Simulation summary

cubic LiMn<sub>3</sub>C [Pm-3m, cubic] by GGA-PBEsol → N(E) within ~0.2 eV of E<sub>F</sub> 0.742 states/eV per atom, spin polarization near the Fermi level 3.10 %, Voigt–Reuss–Hill shear modulus 68.59 GPa, Young's modulus (Voigt–Reuss–Hill average) 180.2 GPa, elastic stiffness constant C<sub>11</sub> 316.0 GPa, elastic stiffness constant C<sub>12</sub> 84.26 GPa
tetragonal SrSc<sub>2</sub>TiO<sub>6</sub> [P4/mmm, tetragonal], constrained to the SrSc<sub>2</sub>HfO<sub>6</sub> lattice by PBEsol+DMFT → calculated band gap E<sub>g</sub> 0.68 eV
monoclinic Nb<sub>4</sub>S<sub>6</sub>TeSe [Pm, monoclinic] by r2SCAN+D3(BJ) → N(E) within ~0.4 eV of E<sub>F</sub> 0.646 states/eV per atom
B2 NiTi, at 16 GPa by BEEF-vdW → compression modulus 220 GPa [expt.: NiTi (B2, Pm-3m) at ambient pressure: bulk modulus 140 GPa]